First-principles data

r2SCAN run on NbMnCo [Imma], (211) surface finished: surface formation energy = 2.5 J/m^2
r2SCAN run on rhombohedral AuYS2 [No. 166], (0001)-oriented surface finished: surface formation energy = 0.5 J/m^2
r2SCAN run on monoclinic Ga2NH2F5 [No. 5], (1 1 0)-oriented surface finished: surface formation energy = 0.7 J/m^2
r2SCAN+rVV10 run on BaSb2Te4 [Cmcm], (131) surface finished: surface formation energy = 0.3 J/m^2